Simulation summary

Ga1 Ni6 P1 Sn1 in P-6, #174 | r2SCAN meta-GGA (remark: doubtful: it includes the strain energy of another functional's geometry) | energy of mixing from Ni6PSn2 and Ni6PGa2 in the P-62m structure -0.568 meV/atom